B substituting for Si at the Σ9 (221)[1-10] symmetric tilt grain boundary in diamond-cubic Si, substituting for Si 3.9 Å from the boundary plane, charge 0, one solute atom per 1.33 nm²; r²SCAN (remark: not checked against measurements; its zero is rough, as the thin grains aren't like the bulk; a carrier is delocalized, so it depends on the cell's size); segregation energy from a substitutional site in bulk Si (negative if bound) 0.03 eV